crystal	system	theory	remark	shortest interfacial B–Mo bond, adsorbate B to surface Mo [angstrom]	shortest interfacial H–Mo bond, adsorbate H to surface Mo [angstrom]	longest intra-adsorbate B-H bond length [angstrom]
BH3 adsorbed on the Mo(321) surface precovered with 10.8 × 10^14 F atoms/cm²	A = 1.11 nm²	rev-vdW-DF2	the layer rearranges into a higher form than its reference, and a lower one may exist	2.24	1.88	1.31